Computed values

Calculations on C16H13BrO4 (P-1) with r2SCAN+rVV10 yield a hole mass (along a) of 3.9 m_e and a hole mass (at 18° from [011]) of 40 m_e.
With r²SCAN, we obtain for ZnCa2Sr (Pnma) an electrons per atom (filled shells, Zn 3d) of 10 and a band centre from the Fermi level (filled shells, Zn 3d) of -7.24 eV.
With r2SCAN+rVV10, we obtain for GdI2Cl (C2/m) a field gradient Vzz (Gd) of -3.79 ×10²¹ V/m², a field gradient's asymmetry (Gd) of 0.67, a quadrupole coupling size (Gd) of 116 MHz, a highest NQR line (Gd) of 62.4 MHz, a field gradient Vzz (I) of -14.3 ×10²¹ V/m² and a field gradient's asymmetry (I) of 0.09.
Calculations on Nb3Ir4Ga (P4/mmm) with r²SCAN yield a field gradient Vzz (Ga) of -2.00 ×10²¹ V/m², a field gradient's asymmetry (Ga) of 0.00, a quadrupole coupling size (Ga) of 8.29 MHz and a highest NQR line (Ga) of 4.14 MHz.
With r²SCAN, we obtain for Ga4Cu2NiY (R-3m) a volume of 16 Å³/atom.
Calculations on Na3NO4 (Pbca) with r²SCAN yield an electrons per atom (filled shells, N 2p) of 1.6, a band centre from the valence band top (filled shells, N 2p) of -7.23 eV, an electrons per atom (filled shells, O 2p) of 4.8 and a band centre from the valence band top (filled shells, O 2p) of -2.23 eV.
Calculations on C28H28CuN14 (P-1) with r2SCAN+rVV10 yield a mean Bader charge (Cu) of 1.20 e, a mean Bader charge (C) of 0.29 e, a mean Bader charge (N) of -0.87 e and a mean Bader charge (H) of 0.10 e.
Calculations on C32H22CuF2N6S4 (C2/m) with r2SCAN+rVV10 yield a mean electron mass of 39.00 m_e.
Calculations on C4H7N5O (P-1) with r2SCAN+rVV10 yield a hole mass (at 11° from a) of 1.8 m_e, a hole mass (at 8° from c) of 4.9 m_e and a hole mass (at 3° from the normal to the ac plane) of 28 m_e.
Calculations on IrRhBa2N2 (Pmmm) with r²SCAN yield a states at the Fermi level of 0.35 per eV per atom.
Calculations on Y3Si3O10F (P21/c) with HSE06 yield a calculated band gap of 7.0 eV.
Calculations on SnRhAuS3 (Cmcm) with r²SCAN yield a states at the Fermi level per eV per atom of its element (Au 5d) of 0.19, a states at the Fermi level per eV per atom of its element (Rh 4d) of 0.34, a states at the Fermi level per eV per atom of its element (Sn 5s) of 0.084, a states at the Fermi level per eV per atom of its element (Sn 5p) of 0.20 and a states at the Fermi level per eV per atom of its element (S 3p) of 0.25.
Calculations on RuFeSi2 (Pmma) with r²SCAN yield a unscreened plasma energy of free electrons of 3.89 eV, a least unscreened plasma energy over polarisations of 3.36 eV, a lowest plasmon of 23.96 eV, a sunlight absorbed by an opaque piece of 51 %, a daylight through a 10 nm film of 27 % and a width of hyperbolic range of 0.00 eV.
With r²SCAN, we obtain for In2Mg2LaSr2 (R-3m) a unscreened plasma energy of free electrons of 2.38 eV, a least unscreened plasma energy over polarisations of 2.30 eV, a lowest plasmon of 10.24 eV, a plasmonic quality −ε1/ε2 at 633 nm of 0.07, a sunlight absorbed by an opaque piece of 44 % and a daylight through a 10 nm film of 33 %.
Calculations on In4Pt2RhBa (R-3m) with r²SCAN yield an elastic constant (C11) of 153 GPa, an elastic constant (C12) of 68.3 GPa, an elastic constant (C13) of 39.6 GPa, an elastic constant (C33) of 77.4 GPa, an elastic constant (C44) of 31.0 GPa and an elastic constant (C14) of -23.0 GPa.
Calculations on AgNaKCl3 (P21/m) with r2SCAN+rVV10 yield a field gradient Vzz (K) of 1.16 ×10²¹ V/m², a field gradient's asymmetry (K) of 0.13, a quadrupole coupling size (K) of 1.69 MHz, a highest NQR line (K) of 0.845 MHz, a field gradient Vzz (Na) of 0.42 ×10²¹ V/m² and a field gradient's asymmetry (Na) of 0.78.